Calculated properties

crystal & space group & system & method & remark & result \\
\hline
C$_6$H$_3$Cl$_3$ & C2/c & (001) biaxial strain, ε$_∥$ = -2.4%, ε$_⊥$ = 0 & PBEsol+D3(BJ) & - & reciprocal of the direction-averaged inverse hole effective mass 1.991 m0 \\
C$_7$H$_8$N$_4$Te & P2$_1$ & - & rVV10 & doubtful & reciprocal of the direction-averaged inverse hole effective mass 4.398 m0 \\
Mg$_5$MnS$_6$ & C2/m & - & PBEsol & - & reciprocal of the direction-averaged inverse hole effective mass 0.615 m0; max. atomic spin moment m$_s$ 4.174 Bohr magnetons \\
CGa$_4$Cl$_6$O & R3m & - & r²SCAN+D3(BJ) & - & reciprocal of the direction-averaged inverse hole effective mass 1.126 m0 \\
CsClF6 & R-3m & - & r2SCAN & doubtful & reciprocal of the direction-averaged inverse hole effective mass 6.358 m0 \\
HfZr$_3$Se$_{12}$ & Cm & uniaxial [010] strain of +1.5% & rVV10 & doubtful: the gap is so narrow that the bands may be inverted & reciprocal of the direction-averaged inverse hole effective mass 0.433 m0 \\
Ca$_2$Pb$_4$Se$_3$S$_3$ & P2/m & - & LDA & - & reciprocal of the direction-averaged inverse hole effective mass 0.209 m0; polycrystalline shear modulus in the Voigt-Reuss-Hill approximation 35.51 GPa; VRH-averaged elastic modulus E 89.41 GPa; isotropic Poisson ratio (VRH) 0.259; polycrystalline longitudinal sound velocity 3.999 km s⁻¹ \\
C$_{12}$H$_{12}$S$_4$ & C2/m & under an applied pressure of 4.5 GPa & r²SCAN+D3(BJ) & - & reciprocal of the direction-averaged inverse hole effective mass 3.019 m0 \\
M'-lutetium tantalate & - & +1.5% (010) biaxial strain & PBEsol & - & reciprocal of the direction-averaged inverse hole effective mass 1.613 m0; median optical excitation energy 8.377 eV; total energy per atom referenced to zero strain 5.361 meV/atom; avg. in-plane stress (+ = tension) 4.918 GPa \\
AgNa$_2$VSe$_4$ & I$\bar{4}$2m & - & LDA & - & reciprocal of the direction-averaged inverse hole effective mass 0.684 m0 \\
chalcopyrite-type CuPN$_2$ & - & +0.8% (100) biaxial strain & GLLB-SC & doubtful & reciprocal of the direction-averaged inverse hole effective mass 1.635 m0 \\
Cs$_2$PbF$_2$Br$_4$ & I4/mmm & - & SCAN & doubtful & reciprocal of the direction-averaged inverse hole effective mass 1.207 m0 \\
Zn$_3$STe$_2$ & P3m1 & uniaxial [1$\bar{1}$00] strain of +0.5% & GLLB-SC & - & reciprocal of the direction-averaged inverse hole effective mass 0.307 m0 \\
bismuth bromide (BiBr$_3$) & R$\bar{3}$ & - & rVV10 & - & reciprocal of the direction-averaged inverse hole effective mass 1.770 m0; polycrystalline shear modulus in the Voigt-Reuss-Hill approximation 6.32 GPa; VRH-averaged elastic modulus E 16.38 GPa; elastic stiffness constant C$_{11}$ 23.43 GPa; elastic stiffness constant C$_{12}$ 10.61 GPa \\
K$_4$Cd$_4$As$_2$BiSb & I4mm & - & OFR2 & doubtful: the gap is so narrow that the bands may be inverted & reciprocal of the direction-averaged inverse hole effective mass 0.114 m0 \\
Zn$_4$SSe$_3$ & Amm2 & - & r2SCAN & - & reciprocal of the direction-averaged inverse hole effective mass 0.307 m0 \\